Calculated properties

Calculations on the 197Au Mössbauer spectrum of Al1 Au1 Mg1 [Pnma] with r2SCAN yield a quadrupole splitting ΔE_Q of Au of 2.38 mm/s, a main component V_zz of the EFG tensor at Au of 21.1 ×10²¹ V/m² and a η of the EFG at Au of 0.63. Calculations on a bilayer with BiTeCl on top of InSe with HSE06 with a spin-orbit shift yield a computed band gap of InSe of 2.388 eV and a computed band gap of BiTeCl of 1.337 eV. With r2SCAN+rVV10, we obtain for Hg1 Te3 Zn2 [Cc] a Hg root mean square displacement (1D RMSD) at 298 K of 0.164 Å, a Zn root mean square displacement (1D RMSD) at 298 K of 0.131 Å and a Te root mean square displacement (1D RMSD) at 298 K of 0.117 Å. Calculations on ZrHg3 [Pm-3m] with r2SCAN yield a main component V_zz of the EFG tensor at Hg of 22.5 ×10²¹ V/m², a η of the EFG at Hg of 0.00, an unsigned quadrupole coupling constant (QCC) of Hg of 211 MHz and a position of the highest-frequency peak in the mercury NQR spectrum of 105 MHz. With r2SCAN, we obtain for Sr2Ag4AuGa3 [P-4m2] a main component V_zz of the EFG tensor at Au of 6.68 ×10²¹ V/m² and a η of the EFG at Au of 0.00. Calculations on Ge1 Mn2 Mo1 [I4/mmm] with r2SCAN with spin–orbit coupling yield an orbital contribution to the Mn magnetic moment with spins oriented along the c axis of 0.010 Bohr magnetons and an orbital moment of Mn for a-axis magnetisation of 0.020 Bohr magnetons. Calculations on Co6ZnAs4 [P-6m2] with r2SCAN with spin–orbit coupling yield a magnetic anisotropy constant K of 0.34 MJ/m³, a magnetocrystalline energy of 0.098 meV per magnetic atom, an anisotropy field B_a of 3.7 T, a magnetic hardness parameter √(K/(μ₀M_s²)) of 2.82 and an upper limit of the energy product of 11 kJ/m³. Calculations on magnesium telluromolybdate (MgMoTeO₆) [P2₁2₁2] (at T = 300 K) with r2SCAN+rVV10 yield a frequency ω at which the normalized cumulative κ_L of 100 nm grains reaches 50% of 65 cm⁻¹ and a frequency ω at which the normalized cumulative κ_L of 100 nm grains reaches 90% of 251 cm⁻¹. With r2SCAN+rVV10, we obtain for O8 Pd1 S2 [C2/m] (at T = 300 K) a frequency ω at which the normalized cumulative κ_L of 100 nm grains reaches 50% of 88 cm⁻¹ and a frequency ω at which the normalized cumulative κ_L of 100 nm grains reaches 90% of 316 cm⁻¹. Calculations on O4 Pt1 [C2/m] with r2SCAN+rVV10 yield a Pt root mean square displacement (1D RMSD) at 0 K of 0.027 Å and an O root mean square displacement (1D RMSD) at 0 K of 0.082 Å. Calculations on Ir1 La2 Sr1 [R-3m] with r2SCAN yield a main component V_zz of the EFG tensor at Ir of -3.56 ×10²¹ V/m², a η of the EFG at Ir of 0.00, an unsigned quadrupole coupling constant (QCC) of Ir of 70.3 MHz and a position of the highest-frequency peak in the iridium NQR spectrum of 35.1 MHz. With r2SCAN, we obtain for Y2Ag2Au [I4/mmm] an unsigned quadrupole coupling constant (QCC) of Au of 94.2 MHz and a position of the highest-frequency peak in the gold NQR spectrum of 47.1 MHz. Calculations on the 189Os Mössbauer spectrum of Al13 Os4 [C2/m] with r2SCAN yield an average isomer shift relative to a ¹⁸⁹Ir source of -0.12 mm/s. With r2SCAN+rVV10, we obtain for Au1 Br6 Cu1 K2 [I4/mmm] a main component V_zz of the EFG tensor at Au of 0.36 ×10²¹ V/m², a η of the EFG at Au of 0.00, an unsigned quadrupole coupling constant (QCC) of Au of 4.77 MHz and a position of the highest-frequency peak in the gold NQR spectrum of 2.39 MHz. With r2SCAN+rVV10, we obtain for S3 Sr1 Te1 [Pna2₁] a Sr root mean square displacement (1D RMSD) at 0 K of 0.051 Å, a Te root mean square displacement (1D RMSD) at 0 K of 0.040 Å and a S root mean square displacement (1D RMSD) at 0 K of 0.061 Å. Calculations on the 197Au Mössbauer spectrum of Au1 In1 Pd14 [Amm2] with r2SCAN yield a quadrupole splitting ΔE_Q of Au of 1.13 mm/s, a main component V_zz of the EFG tensor at Au of 10.5 ×10²¹ V/m² and a η of the EFG at Au of 0.31. With r2SCAN, we obtain for Ba2TaNbO6 [Fm-3m] an A_U of 0.06. Calculations on a PbS(110)/Bi₂O₂Se(103) stack with r2SCAN+rVV10 with HSE06 band edges (remark: this method missed its lab check) yield a barrier height for electrons going from Bi₂O₂Se to PbS of 0.31 eV. Calculations on K1 O6 S1 V1 [P2₁2₁2₁] with r2SCAN yield a square root of the a-axis mean-square displacement of K at 298 K of 0.156 Å, a √⟨u_b²⟩ of K at 298 K of 0.160 Å, a 298 K rms displacement ⟨u_c²⟩^(1/2) of potassium atoms of 0.143 Å, a square root of the a-axis mean-square displacement of V at 298 K of 0.105 Å, a √⟨u_b²⟩ of V at 298 K of 0.110 Å and a 298 K rms displacement ⟨u_c²⟩^(1/2) of vanadium atoms of 0.101 Å. Calculations on HoPdIn [P-62m] with r2SCAN yield a real part of the dielectric constant at a wavelength of 633 nm of 0.00. Calculations on Fe1 O6 Sb1 Sr2 [Fm-3m] with r2SCAN with spin–orbit coupling yield an orbital contribution to the Fe magnetic moment with spins oriented along the c axis of 0.014 Bohr magnetons and an orbital moment of Fe for a-axis magnetisation of 0.015 Bohr magnetons. Calculations on In0.25Al0.4375Ga0.3125N/In0.25Al0.75N on GaN(0001) with HSE06 with spin–orbit coupling (remark: the electron barrier from the first layer into the second missed its lab check) yield a barrier height for electrons going from In₀.₂₅Al₀.₄₃₇₅Ga₀.₃₁₂₅N to In₀.₂₅Al₀.₇₅N of 0.285 eV. Calculations on Ga2 Ir1 Sc4 Zn1 [R-3m] with r2SCAN yield a main component V_zz of the EFG tensor at Ir of 7.95 ×10²¹ V/m², a η of the EFG at Ir of 0.00, an unsigned quadrupole coupling constant (QCC) of Ir of 157 MHz and a position of the highest-frequency peak in the iridium NQR spectrum of 78.4 MHz. With r2SCAN with spin–orbit coupling, we obtain for Co4 Sc1 Sn6 [I-42m] a magnetic anisotropy constant K of 0.073 MJ/m³ and a magnetocrystalline energy of 0.023 meV per magnetic atom.